compound, symmetry, case, method, remark, result
clean (-111) facet of m-HfO₂, -, "band of the rock of CH3 bonded to Si (mixed with the antisymmetric Si-C stretch of CH3 bonded to Si; the 2nd highest in wavenumber of 3 such; 2 modes per cell) at the reacting site after the step SiMe3Cl → SiMe3* + Cl*, cell area 1.3 nm²", r2SCAN+rVV10, the product may have lower forms, relative weight of the specified vibration in the band 55 %
SiH₂(CH₃)₂ + AlH₃ → SiH₃CH₃ + AlH₂(CH₃) ligand-exchange transition state in the gas phase, -, on the singlet potential energy surface, ωB97X-D3(BJ), -, distance between the Al and C atoms of the bond being made 2.06 Å; Mayer bond order of the forming Al-C bond 0.65
"regular Si-N bond at the nitrogen-treated SiO₂/4H-SiC interface, polar faces", -, "0.3 Å into the amorphous SiO2 from interface 1, the Si face, (0001), of 4H-SiC against nitrided SiO2, total charge 0, reaction: Si-N + NH3 → Si-NH2 + H-N", r2SCAN+rVV10, one path at one site in one model; not checked against measurements, "E_IS − E(site⁰) − E(NH₃, gas) -0.14 eV; FS energy referenced to the separated reactants, neutral site and gas-phase NH₃ 2.03 eV"
clean α-Al₂O₃(0001) surface, -, "band of the Al-N stretch of N bonded to Al and two C (mixed with the motion of the slab's own bonds; symmetric N-C stretch of CH3 bonded to N; one mode per cell) at the reacting site after the step SiMe2(NMe2)2 → SiMe2(NMe2)* + NMe2*, cell area 1.4 nm²", r2SCAN+rVV10, "other bonds also changed, which the equation doesn't show; the product may have lower forms; less sure, as it couples to atoms that were held", relative weight of the specified vibration in the band 56 %
β-Si₃N₄(10-10) with surface group densities of 4.5 nm⁻² for NH₂ and 4.5 nm⁻² for NH, -, "etch step (*N)2SiF2 + HCl(g) → (*N)SiClF2 + *NH (HCl breaking the Si-N back bond; once the site has reacted with 1 HF), 1.32 nm² surface cell", transition-state theory on rev-vdW-DF2//r2SCAN+rVV10, r2SCAN+rVV10 missed its lab check on barriers; a higher saddle may lie on the way; the saddle covers only a later part of the step, log10 of the reaction rate per free site in s⁻¹ from the gas phase at 1 Torr and 250 °C -8.9; log10 of the reaction rate per free site in s⁻¹ from the gas phase at 1 Torr and 600 °C -4.5
individual B atom on an uncovered GaN(10-10) substrate, -, -, HSE06//r2SCAN+rVV10, "the same calculation in r2SCAN+rVV10 missed its lab check on barriers; the adatom is metastable, as it's lower once it enters or rearranges the surface; it may sink or react before it hops", lowest hopping diffusion barrier 1.482 eV; activation energy for adatom hopping in the second easiest direction 3.710 eV
hydrolytic cleavage of the Si-C bond in aqueous Si(OH)₃-CH₃ (a cluster representing a low-k OSG dielectric), -, "direct mechanism in pure water, no adduct, 4 extra explicit H2O", DLPNO-CCSD(T)/CBS//B3LYP-D4 plus ωB97M-V/SMD solvation, this method missed its lab check, Gibbs free energy barrier at 25 °C (largest rise from the reactants or any preceding minimum) 219.0 kJ mol⁻¹; base-10 logarithm of the per-bond Eyring rate (s⁻¹) in neat water at 25 °C -25.6
CuAu-I AlGaAs₂, -, "Br dopant on an As site, ordered alloy", DFT-HSE06, -, "d_min(Br–Al), q = +2 2.63 Å; Br displacement from the ideal lattice site, charge state +2 0.08 Å; d_min(Br–Al), q = 0 2.55 Å; Br displacement from the ideal lattice site, charge state 0 0.11 Å"
HfN, Fm-3m, "Ir migration by the vacancy mechanism, on Hf's site, paired with a vacancy of Hf", optB86b-vdW on r2SCAN geometries, not checked against measurements; activation energies built on it missed their lab check, "E_m (3D) 2.83 eV; peak energy of the highest impurity–vacancy exchange step, measured from the most strongly bound impurity–vacancy pair 0.73 eV"
"titanium-doped Hf₀.₇₅Zr₀.₂₅O₂ in the polar Pca2_1 phase, Ti on 3.12% of cation sites", -, "fully relaxed Hf₂₃Zr₈TiO₆₄ supercell, one special quasi-random structure", r2SCAN+rVV10, -, mean Bader net atomic charge on titanium 2.36 e; mean Bader net atomic charge on hafnium 2.73 e; mean Bader net atomic charge on zirconium 2.69 e; mean Bader net atomic charge on oxygen -1.35 e
wurtzite aluminum nitride, "P6₃mc, hexagonal", "Ti dopant on an Al site paired with a S dopant on a N site, charge 0, spin 1, about C3v symmetry, nucleus: Al with 4 N at 1.86 to 1.94 Å, 2.72 Å from the atom with the most spin, mean of 3 alike", PBEsol on HSE06 geometries, the isotropic part lacks core polarization, a_iso(²⁷Al) 5.25 MHz; ²⁷Al dipolar hyperfine coupling b (A_∥ = a_iso + 2b) 0.71 MHz
amorphous In-Ga-Zn-O (In:Ga:Zn = 1:4:1), -, "O atom (bonded to 2 In and 1 Ga; 3.80 Å from the defect) at interstitial H (charge +1; as a hydroxyl; nearest metals Ga at 2.3 Å, Ga at 2.4 Å, Zn at 2.5 Å, Zn at 2.6 Å and Ga at 3.1 Å)", HSE06 on r2SCAN geometries, such values missed their lab check; a learned potential made the glass, oxygen-17 quadrupolar coupling C_Q 5.76 MHz